Compound	System	Theory	Remark	Activation energy with respect to the adsorbed reactant [eV]	Transition-state energy relative to the separated reactants [eV]	Energy barrier of the reverse step [eV]	Effective energy barrier (largest climb from any state to any later state on the path) [eV]
otherwise H-terminated Si(001)-(2×1) with rebonded SB steps	reaction SiH2Cl2(g) → SiHCl2* + H* (dissociative adsorption) at the two atoms of the upper terrace's last dimer (bare Si and bare Si), 4.73 nm² cell	HSE06-D3(BJ)//r²SCAN+rVV10	r2SCAN+rVV10 missed its lab check on barriers	0.18	-0.29	2.22	0.18